## Np3Se5 (Pnma)
HSE06 results
computed least direct gap: 1.09 eV